First-principles data

Calculations on anatase TiO2 ((100) film at +2% biaxial strain, space group Imma) with PBEsol (remark: not checked against measurements) yield a frequency of the lowest optical mode at Γ in the 24-atom cell without LO-TO splitting of 56 1/cm and a maximum zone-center optical frequency ω$_{max}$ for the 24-atom cell excluding LO-TO splitting of 792 1/cm.

With DD-RSH-CAM, we obtain for F$_\text{i}$ in zinc-blende cadmium sulfide in #216 a nearest-neighbour F–S distance, charge state +1 of 1.62 Å and a nearest-neighbour F–Cd distance, charge state -1 of 2.35 Å.

Calculations on AlMe3 adsorbed on β-Si3N4(0001) with 6.0 NH2 and 6.0 NH per nm² (coverage 0.67 per nm², intact) with HSE06-D3//r2SCAN+rVV10 (remark: not checked against measurements; counts from the monomer, though the vapour can be largely dimers) yield an adsorption energy, negative when adsorption is favourable of -1.56 eV.

Calculations on bcc tungsten with RPBE (remark: not checked against measurements) yield a ρλ at constant λ of 8.74 ×10⁻¹⁶ Ω m².

With B2GP-PLYP-D3(BJ)//ωB97X-D3(BJ), we obtain for dissociative electron ionisation of an isolated PO molecule (products: P, O⁺, 2 e⁻) (remark: not checked against measurements) a thermochemical onset at 0 K of 19.69 eV.

Calculations on substitutional Al on an Ga site with added F near the amorphous Al$_{2}$O$_{3}$/amorphous InGaZnO$_{4}$ interface (depth in a-InGaZnO$_{4}$ = 6.3 Å, relative to interface 1) with HSE06 (remark: one site in one model) yield a net spin polarization N↑ − N↓ in charge state 0 of 1 μB and a Hirshfeld spin moment of the O atom carrying the most spin, charge state 0 of 0.49 μB.

Calculations on the O-site N dopant in a-InGaZnO$_{4}$ (O site originally coordinated by two Ga at 1.83 and 1.85 Å and one Zn at 1.96 Å) with DD-PBE0 (remark: a learned potential made the glass; not checked against measurements, and a related check on crystals missed; a single hole may be bound too weakly; one site in one model) yield a (+/0) donor level below the conduction band of 1.78 eV, a (0/-) acceptor level below the conduction band of 0.93 eV, a (+/0) donor level above the valence band of 1.73 eV and a (0/-) acceptor level above the valence band of 2.58 eV.

With r2SCAN, we obtain for an extra Ir atom in amorphous Cu50Zr50 (relaxed from the largest voids, mean over sites) (remark: not checked against measurements; a learned potential made the glass) a solution energy with respect to elemental bulk Ir of -1.41 eV.

With ωB97X-D3(BJ), we obtain for gaseous MoO2F2 (name: difluorodioxomolybdenum) a Hirshfeld partial charge on molybdenum of 1.10 e, a Hirshfeld net atomic charge on each oxygen of -0.32 e and a Hirshfeld net atomic charge on each fluorine of -0.23 e.

With HSE06 on r2SCAN geometries, we obtain for a Zn atom (bonded to 5 O; 3.39 Å from the defect) at an O vacancy (charge 0; the missing O was bonded to 1 In and 3 Ga; nearest metals Ga at 1.4 Å, Ga at 1.5 Å, Ga at 2.4 Å, In at 2.4 Å and Ga at 3.2 Å) in amorphous phase of In-Ga-Zn-O with 1:3:2 cation stoichiometry (remark: such values missed their lab check; a learned potential made the glass) a ⁶⁷Zn C_Q of -18.0 MHz.

With ωB97X-D3(BJ), we obtain for the oxidative addition reaction RhCl(CO)$_{2}$ + SiH$_{2}$Cl$_{2}$ → Rh(SiH$_{2}$Cl)Cl$_{2}$(CO)$_{2}$ in the gas phase a first reactant's Hirshfeld charge on rhodium of 0.27 e, a R_Si–Cl (reacting bond in reactant 2) of 2.04 Å, a Mayer bond order of the reacting Si-Cl bond in the second reactant of 1.18 and a silicon partial charge in reactant 2 (Hirshfeld scheme) of 0.35 e.

Calculations on P$_\text{N}$ in wurtzite aluminum nitride (charge +3, spin 1/2, about C1 symmetry, nucleus: Al with 3 N at 1.83 to 1.85 Å and 1 P at 2.51 Å, 2.51 Å from the atom with the most spin) with PBEsol on HSE06 geometries (remark: a lower, rearranged state exists) yield an aluminum-27 nuclear quadrupole coupling eQV_zz/h of 20.0 MHz and an integrated spin magnetization in the atom's Voronoi volume of 0.057 electrons.

With r2SCAN on r2SCAN+rVV10 geometries, we obtain for a Hf atom (bonded to 4 I, and to 3 Ru of the surface) of intact adsorbed HfI4 on bare (0001)-oriented ruthenium surface (0.99 nm⁻² coverage) (remark: partly dissociated, with a bond stretched by over 18%) a Bader charge on Hf in the ground state of 1.48 e, a Bader charge of Hf with the core hole (hole charge included) of 1.07 e and a gain in QTAIM electron population of the adsorbate due to the core hole (exaggerates the charge transfer) of 1.24.

With r2SCAN molecular dynamics, we obtain for the recoil ejection of SiCl3 from the surface of initially bare Si(100), with buckled dimers (p(2×2)), then modified (added Cl: 8.5 per nm²) (kick along the outward normal to the group SiCl3 as a whole, which has 1 Si-Si bond to the surface and whose Si lies 1.35 Å below the highest atom, 1.18 nm² cell at 0 K, one trajectory after a recoil of 3.378 eV) (remark: may be off, as the trajectory didn't conserve energy well) a greatest atomic displacement in the substrate at the instant the recoiling SiCl$_{3}$ escapes of 0.58 Å.

Calculations on an anatase cell of 16 TiO$_{2}$ units in which gallium replaces 1 of the titanium atoms and chlorine replaces 1 of the oxygen atoms (lowest-energy config. found, stress σ = 0, s.g. P1, ideal anatase axes a ≤ b) with PBEsol (remark: not checked against measurements; includes local shifts around the defects) yield an average polar displacement of Ti along a of 0.026 Å, an average polar displacement of Ti along b of 0.032 Å and an average polar shift of Ti in the c direction of 0.020 Å.

Calculations on the reaction PH2* + H* → PH* + H2(g) (elimination from an adsorbed fragment; the group's H leaves with the other site's H, and its P atom bonds to that site) at neighbouring atoms of two dimers in one row (Ge-PH2 and Ge-H) on otherwise H-covered Si(001)-2×1 (2.36 nm² cell) with RPBE//r2SCAN+rVV10 (remark: not checked against measurements; a spin crossing wasn't calculated) yield an activation energy E$_{a}$ of 1.98 eV and an E$_{b}$,rev referenced to the adsorbed products of 0.84 eV.

With r2SCAN+rVV10, we obtain for the reaction Si-Si + H2 → Si-H + H-Si of one molecule with one Si-Si bond in a-Si:H supercell of composition H$_{12}$Si$_{108}$ (hydrogen atomic fraction 10%) (one typical bond, r = 2.44 Å, CN = 4 for the attacked Si and 4 for the leaving Si, all neighbors Si, leaving-atom angles to the bond 99°/107°/132°) (remark: a learned potential made the glass; other bonds change too; some cells of the glass have a lower form; the highest of 4 saddles; rough, as the saddle's unstable mode wasn't resolved) a zero-point correction to E$_{TS}$, with the free gas and the empty glass as reference of 0.02 eV.

Calculations on single Cr atom on freestanding 1H-TaS$_{2}$ monolayer with one S vacancy in the top S layer with r2SCAN+rVV10 on rev-vdW-DF2 geometries (remark: this method missed its lab check; noisy, as this method makes the sheet falsely magnetic) yield an E$_{b}$ at the lowest-energy site, relative to the free atom (positive = bound) of 2.96 eV, a transition-state energy relative to the isolated atom, for passage through the sheet of -0.02 eV, an energy of the lowest-energy site referenced to the adatom on the pristine sheet of 0.11 eV and an energy at the through-sheet saddle point with respect to an adatom on the defect-free sheet of 3.05 eV.

With ωB97M-V//ωB97X-D3(BJ), we obtain for the gas-phase dissociative electron attachment e⁻ + ZrCl(OMe)3 → ZrCl(OMe)2 + OCH3⁻ (remark: not checked against measurements) a thermochemical onset at 0 K of 3.38 eV.

Calculations on SiMe4 adsorbed on hydroxylated monoclinic ZrO2(-111), with 4.5 bridging OH per nm² (molecular adsorption, coverage 0.75 nm⁻²) with HSE06-D3//r2SCAN+rVV10 (remark: not checked against measurements) yield an adsorption energy, negative when adsorption is favourable of -0.76 eV.

With RPBE//rev-vdW-DF2, we obtain for SiClF adsorbed at the Ni-terminated (100) face of δ-Ni$_{2}$Si, with axes b < a < c (remark: the same calculation in rev-vdW-DF2 missed its lab check) a formation energy w.r.t. HF(g) + SiH$_{4}$(g) + HCl(g) + H$_{2}$(g) of -2.35 eV.

With optB88-vdW//rev-vdW-DF2, we obtain for the reaction Ti(CH3)2(Cp)* → Ti(CH3)(Cp)* + CH3* on Al-terminated Al3Ti(110) (remark: this method puts whole depositions too far uphill) a reaction energy at infinite separation of the adsorbed species of -0.08 eV.

Calculations on the gas-phase reaction SnH3Et → SnH2Et + H with a collision-limit estimate on r2SCAN-D4//PBE0-D3(BJ) (remark: not checked against measurements) yield an upper limit of log10 k∞ (k∞ in s⁻¹) at 200 °C of -17.0, an upper limit of log10 k∞ (k∞ in s⁻¹) at 300 °C of -11.1 and an upper limit of log10 k∞ (k∞ in s⁻¹) at 400 °C of -6.9.

Calculations on gaseous CuF (name: copper monofluoride) with ωB97M-V//ωB97X-D3(BJ) (remark: not checked against measurements; the double hybrid and the other functionals disagree) yield an adiabatic IE of 10.36 eV.

With scalar-relativistic r2SCAN, we obtain for the niobium–rhenium neutral-atom pair in isolation (spin-polarized (unrestricted), lowest state found) a ⟨S²⟩ value at R = 0.35 Å of 0.00, a ⟨S²⟩ value at R = 0.4 Å of 2.01, a ⟨S²⟩ value at R = 0.45 Å of 2.01, a ⟨S²⟩ value at R = 0.5 Å of 2.01, a ⟨S²⟩ value at R = 0.6 Å of 2.01 and a ⟨S²⟩ value at R = 0.7 Å of 2.00.

Calculations on the oxygen–lanthanum neutral-atom pair in isolation (spin-polarized (unrestricted), lowest state found) with scalar-relativistic r2SCAN (remark: the basis may hold a barely bound electron too tightly) yield an excess of α over β electrons at an interatomic distance of 0.35 Å of 1.

With r2SCAN, we obtain for Br on O's site in α-Al2O3 in R-3c (net spin 1 μB at charge 0 and 0 μB at charge -1) (remark: one charge is never the lowest (negative U); such values missed their lab check) an E(q = 0, R$_{eq}$ of q = -1) − E(q = 0, R$_{eq}$ of q = 0) of 1.80 eV, a Huang–Rhys factor in charge state 0, starting from the geometry of charge state -1 of 27, a ħΩ (charge 0, 0/-1 configuration coordinate) of 59 meV, a ħΩ (charge -1, 0/-1 configuration coordinate) of 64 meV and a spectral width of the emission at T = 0 K (h⁺ capture, initial q = -1) of 0.86 eV.

With rev-vdW-DF2, we obtain for *AlHCl2 → *AlCl2 + *H on the Al/Ir-terminated IrAl(110) facet (remark: this method missed its lab check; a bond is so stretched that an adsorbate may be little more than its pieces) a forward barrier E$_{a}$,fwd, referenced to the adsorbed reactant of 0.19 eV.

Calculations on interstitial O in amorphous In-Ga-Zn oxide (In:Ga:Zn = 3:1:1) (at a site where it rests at charge 0 as a peroxide ion, with O bonded to In at 2.26 Å, In at 2.29 Å, In at 2.31 Å, and O bonded to In at 2.27 Å, In at 2.28 Å) with r2SCAN (remark: a learned potential made the glass; not checked against measurements, and a related check on crystals missed; one site in one model) yield a (0/2-) transition level above the valence band of 0.88 eV.

With RPBE at r2SCAN's lattice, we obtain for a Sc$_\text{Si}$-P$_\text{C}$ pair in 4H-silicon carbide in #186 (4H polytype, charge +1, Cs but nearly C3v symmetry, atom: the defect's P, with 3 Si and 1 Sc as neighbours) a highest local vibrational mode (LVM) frequency with only this atom allowed to move of 446 1/cm.

Calculations on MoOCl4 adsorbed on a full inhibitor layer of bis(dimethylamino)dimethylsilane (bound by SiMe2(NMe2)2 → SiC4H12N* + C2H6N*; 1.1 per nm²), less one molecule per cell, on pristine TiN(100) (slab cell with a surface area of 1.78 nm²) with rev-vdW-DF2//r2SCAN+rVV10 (remark: not checked against measurements; its electronic state is in doubt) yield an energy change on adsorption of the intact molecule (negative if bound) of -5.45 eV.

With PBE0-D3(BJ)//ωB97X-D3(BJ), we obtain for WClBr$_{2}$⁺ formation from gas-phase WCl$_{2}$Br$_{2}$ (e⁻ + WCl$_{2}$Br$_{2}$ → WClBr$_{2}$⁺ + Cl + 2e⁻) (remark: not checked against measurements; a ground state's spin is unsure) a thermochemical onset at 0 K of 11.92 eV.